Simulation summary

According to PBEsol on HSE06 geometries, the complex formed by aluminum at the silicon position and arsenic at the silicon position in α-quartz SiO2 in P3221 (charge -1, spin 1/2, about C1 symmetry, nucleus: Si with 4 O at 1.61 to 1.62 Å, 3.12 Å from the atom with the most spin) (remark: this charge is never the stable one) has a net spin on the atom (in its Voronoi cell) of 0.006 electrons.
According to r2SCAN on HSE06 geometries, interstitial C next to interstitial F in diamond cubic Si in Fd-3m (charge 0, spin 1/2, about Cs symmetry, nucleus: Si with 1 F at 1.66 Å, 1 C at 1.79 Å and 2 Si at 2.31 Å, 1.79 Å from the atom with the most spin) (remark: sensitive to the k-mesh) has a net spin on the atom (in its Voronoi cell) of 0.006 electrons.
According to PBEsol on HSE06 geometries, the complex formed by carbon at the silicon position and a nitrogen monovacancy in beta-Si3N4 (charge 0, spin 1/2, on the N site with 3 Si at a mean 1.73 Å, about Cs symmetry, nucleus: Si with 4 N at 1.72 to 1.78 Å, 2.83 Å from the atom with the most spin, mean of 2 alike) has a net spin on the atom (in its Voronoi cell) of 0.014 electrons.
According to r2SCAN on HSE06 geometries, interstitial Si in 3C-SiC in F-43m (3C polytype, charge +1, spin 1/2, about Cs symmetry, nucleus: Si with 3 C at 1.77 to 1.98 Å and 4 Si at 2.14 to 2.39 Å, part of the defect, 2.14 Å from the atom with the most spin) (remark: this charge is never the stable one; the state is in doubt) has a net spin on the atom (in its Voronoi cell) of 0.023 electrons.
At the PBEsol on HSE06 geometries level, the complex formed by fluorine at the oxygen position and nitrogen at the oxygen position in monoclinic HfO2 (charge -1, spin 1/2, on the O site with 4 Hf at a mean 2.20 Å and the O site with 3 Hf at a mean 2.08 Å, about C1 symmetry, nucleus: Hf with 7 O at 2.07 to 2.24 Å, 3.19 Å from the atom with the most spin) shows a net spin on the atom (in its Voronoi cell) of 0.149 electrons.